{"formula": "ZnGaInO4", "sg": "P2/m", "case": "Li–Si defect pair (Li(Zn)–Si(Ga)), ordered cation arrangement, net magnetization 1 μB (q = +1), 0 μB (q = 0)", "xc": "HSE06 hybrid DFT", "mass-weighted displacement ΔQ between the charge states (+1/0) [amu^½ Å]": 4.18, "largest displacement of an atom between the charge states (+1/0) [Å]": 0.33}
{"formula": "the reaction CH3OH* → CH3O* + H* on Mo(110) precovered with 1.1 PhMe per nm²", "case": "1.75 nm² cell", "xc": "harmonic transition-state theory on rev-vdW-DF2", "remark": "this method missed its lab check on clean surfaces' barriers", "log10 of the forward rate constant in s⁻¹ (200 °C)": 11.7, "log10 of the forward rate constant in s⁻¹ (300 °C)": 11.9, "log10 of the forward rate constant in s⁻¹ (400 °C)": 12.0, "log10 of the backward rate constant in s⁻¹ (300 °C, per site at unit coverages)": -2.3}
{"formula": "gallium zinc oxide (amorphous, 5 Ga per 1 Zn)", "case": "O atom (bonded to 3 Ga; to 2 Ga without the defect; 2.58 Å from the defect) at an O vacancy holding two H (charge 0; as two H on metals; the missing O was bonded to 3 Ga; nearest metals Ga at 1.7 Å, Ga at 1.9 Å, Ga at 2.0 Å, Ga at 3.2 Å and Zn at 3.2 Å)", "xc": "r2SCAN meta-GGA", "remark": "not checked against measurements; a learned potential made the glass; includes a lasting rearrangement of the glass; with the core hole its sign may differ", "initial-state O 1s binding-energy shift (relative to its element's mean in the defect-free film) [eV]": -0.21, "initial-state O 1s binding-energy shift (relative to the same atom without the defect) [eV]": 0.38}
{"formula": "bare (110) surface of rutile TiO2", "case": "C atom (in C2H3O2; bonded to 3 H and C) of reacted acetic acid (split into C2H3O2 (on Ti) and H (on O)), coverage 0.87 × 10¹⁴ cm⁻²", "xc": "r2SCAN ΔSCF on r2SCAN+rVV10 geometries", "remark": "not checked against measurements; other products may be lower", "core-level C 1s binding-energy shift (relative to C bonded to 3 H and C in gaseous AcOH) [eV]": -0.34, "initial-state part of the C 1s shift (relative to C bonded to 3 H and C in gaseous AcOH) [eV]": 1.00, "final-state (screening) part of the C 1s shift (relative to C bonded to 3 H and C in gaseous AcOH) [eV]": -1.34}
{"formula": "lanthanum-doped tetragonal HfO2 (space group P42/nmc) with La on 6.25% of its cation sites and compensating vacancies on 1.56% of its O sites", "case": "-3% biaxial strain relative to the polar phase's (111) plane, lowest-energy orientation for this phase, one Hf30La2O63 SQS cell", "xc": "HSE06 on r2SCAN+rVV10 geometries", "remark": "not checked against measurements; the tetragonal cell is distorted, and is tetragonal only on average", "highest filled level relative to the polar Pca21 film's (aligned at the anions) [eV]": -0.03, "lowest empty level relative to the polar Pca21 film's (aligned at the anions) [eV]": 0.65}
{"formula": "missing nitrogen atom with 2 added fluorine atoms near the interface of Si3N4 with the polar faces of GaN", "case": "in the GaN, 1.4 Å away from interface 1 with Si3N4, gallium face (0001)", "xc": "HSE06 hybrid DFT", "remark": "one site in one model; the defect moves or rebonds away from this site; not checked against measurements", "binding energy (positive if bound) relative to 2 free F atoms (charge +1 before and after) [eV]": 8.59, "binding energy (positive if bound) relative to 2 free F atoms (charge 0 before and after) [eV]": 8.26, "binding energy (positive if bound) relative to 2 free F atoms (Fermi level at the VBM of GaN) [eV]": 7.70, "binding energy (positive if bound) relative to 2 free F atoms (Fermi level at mid-gap of GaN) [eV]": 8.59}
{"formula": "SnS-type Si2SSe monolayer, SiS side up and SiSe side down", "case": "lowest of a structure search in a 2×2 supercell, clamped to the polar lattice, symmetry P1", "xc": "r2SCAN+rVV10", "remark": "not checked against measurements; the gap closes away from the polar form, so it's sensitive to the k-mesh; the gap closes, so it's sensitive to the k-mesh; only roughly relaxed, and may have returned to the polar or another known form", "energy relative to the polar form [meV per 4-atom cell]": -359.00}
{"formula": "α-cristobalite SiO2(101) surface with 4.9 single silanol groups per nm²", "case": "band of the Mo-N stretch of N bonded to C and Mo (mixed with the C-N stretch of N bonded to C and Mo; rock of CH3 bonded to C; one mode per cell) at the reacting site after the step O-H* + Mo(NtBu)2(NMe2)2 → O-Mo(NtBu)2(NMe2)* + HNMe2, 1.6 nm² supercell", "xc": "rev-vdW-DF2", "remark": "not checked against measurements; the product may have lower forms", "infrared intensity (per cell, field normal to the surface) [km/mol]": 5.5}
{"formula": "Si", "sg": "Fd-3m", "case": "(111) cleavage through a layer of substitutional Ge on Si sites, germanium sheet concentration 7.8/nm², equivalent to 1 in each primitive planar cell, neutral supercell, split at an interlayer distance of 2.36 Å", "xc": "r2SCAN meta-GGA", "remark": "on a k-mesh that may miss the band edges", "calculated band gap (rigidly separated, far apart) [eV]": 0.26}
{"formula": "clean Cu(110)", "case": "ordered monolayer of the carboxylic acid C13H26O2 (R-COOH → RCOO* + ½ H2, R = dodecyl), 2-molecule cell, 4.46 molecules/nm²", "xc": "rev-vdW-DF2", "remark": "not checked against measurements; a thicker slab binds a little more weakly", "reaction energy per molecule (from the uncoated surface and the gas, negative if favourable) [eV]": -2.09, "reaction energy per area (from the uncoated surface and the gas, negative if favourable) [eV/nm²]": -9.3}
{"formula": "rutile SnO2", "case": "Cd replacing Sn (Cd(Sn)), charge 0, spin 1, about D2h symmetry, nucleus: Sn with 6 O at 2.04 to 2.07 Å, 2.04 Å from the atom with the most spin, mean of 2 alike", "xc": "DD-PBE0 on HSE06 geometries", "remark": "the isotropic part lacks core polarization", "isotropic ¹¹⁹Sn hyperfine coupling a [MHz]": 156, "axial ¹¹⁹Sn hyperfine coupling b (A∥ = a + 2b) [MHz]": 0.61}
{"formula": "amorphous In-Ga oxide (In:Ga = 1:2)", "case": "O atom (bonded to 2 In and 1 Ga; 3.75 Å from the defect) at an O vacancy holding one H (charge +1; as H on metal; the missing O was bonded to 2 Ga; nearest metals Ga at 1.8 Å, Ga at 2.0 Å, Ga at 2.7 Å, In at 3.3 Å and In at 3.6 Å)", "xc": "r2SCAN meta-GGA", "remark": "such values missed their lab check; a learned potential made the glass", "quadrupole coupling C_Q of ¹⁷O [MHz]": 5.38, "field-gradient asymmetry η": 0.08}
{"formula": "reaction Co(acac)3* → Co(CH3C(O)CHC(CH2)O)(acac)2* + H* on Co/Si-terminated CoSi(100) precovered with 10.2 H per nm²", "case": "1.56 nm² cell, acac: acetylacetonate", "xc": "harmonic transition-state theory on rev-vdW-DF2", "remark": "this method missed its lab check on clean surfaces' barriers; may be too fast, as any rise to the separated fragments isn't counted", "log10 of the forward rate constant in s⁻¹ (200 °C)": 0.5, "log10 of the forward rate constant in s⁻¹ (300 °C)": 2.1, "log10 of the forward rate constant in s⁻¹ (400 °C)": 3.2, "log10 of the reaction probability per collision from the gas (300 °C, if the layer doesn't block it)": -11.3}
{"formula": "wurtzite ZnO with 8.33% of the anions replaced by S", "case": "variable-cell relaxation to zero stress, Zn48O44S4 supercell", "xc": "r2SCAN meta-GGA", "remark": "not checked against measurements", "lattice constant a [Å]": 3.279, "lattice constant c [Å]": 5.294}
{"formula": "vitreous MgAl2O4", "case": "one H2 molecule, at one cell's bottleneck, in a ring of 4 Al, 1 Mg and 5 O atoms, centred 1.55 Å from the nearest atom of the undisturbed glass, closest contact H to O 1.89 Å", "xc": "r2SCAN+rVV10", "remark": "not checked against measurements; a learned potential made the glass", "barrier to permeation (highest point of the easiest path through the glass, relative to the free gas) [eV]": 1.84, "barrier to diffusion (highest point of the easiest path through the glass, relative to the lowest site) [eV]": 1.88, "zero-point correction to the barrier to permeation [eV]": 0.17}
{"formula": "Ir", "sg": "Fm-3m", "case": "kink in the close-packed A ledge with a square microfacet on the (111) surface plane, vicinal model: unreconstructed (659), interkink distance = 9.5 Å, terrace width = 8.9 Å, Ir site average for coordination 7 within 3.25 Å", "xc": "DFT (PBEsol)", "outward displacement from the bulk site (normal to the vicinal surface) [Å]": -0.15, "mean change in its bond lengths from the bulk [%]": -2.4, "centre of its occupied d states (relative to the Fermi level) [eV]": -2.89}